Computed values

Compound & Symmetry & System & Theory & Remark & Conduction-band effective mass [m_e] & measured \\
\hline
zinc-blende CdTe & - & - & PBEsol & - & 0.05 & electron mass 0.096 m_e (zincblende, 298 K) \\
open-framework Si (Si24) & Cmcm & ε_[010] = -1.2%, uniaxial & PBE & - & 0.31 & unstrained Si (phase not stated): electron mass 0.19 m_e (lowest value of the anisotropic mass) \\
rhombohedral LaYAl₂O₆ & R32 & ε_[0001] = -1.2%, uniaxial & vdW-DF-cx & - & 1.33 & - \\
trigonal ordered Cd₀.₂₅Mg₀.₇₅S₀.₆₂₅Se₀.₃₇₅ & P3m1 & -1.5% isotropic strain within the (0001) plane & mBJ & - & 0.40 & - \\
rhombohedral ordered NaTa₀.₅Nb₀.₅Se₃ & R3 & - & PBE & - & 0.47 & - \\
BiSb₅Se₃Te₆ & - & isolated sheet, uniaxial Δa/a0 = +1.5% at fixed transverse dimensions, with a the shortest lattice vector & revPBE+D3(BJ) & - & 0.10 & - \\
monoclinic In₂AsAlN₄ & Pm & - & PBE & doubtful: the gap is so narrow that the bands may be inverted & 0.33 & - \\
Cd2WMoO8 & P2 & +2.4% uniaxial strain along [001], other dimensions held & PBE & doubtful: the k-points may have missed a band edge, or a crossing of bands & 1.52 & - \\
rhombohedral Sr₂BiTaO₆ & R-3 & - & LDA & doubtful & 0.82 & - \\
tetragonal LaSi₂NbO₈ & I-4m2 & (100)-plane biaxial strain: +2.4%, cell clamped out of plane & PBE & doubtful: the k-points may have missed a band edge, or a crossing of bands & 2.62 & - \\
BaSrTi2O6 & Fm-3m & - & PBEsol & - & 0.55 & - \\
orthorhombic Mg₂SnTiO₆ & Pmm2 & - & LDA & - & 0.45 & - \\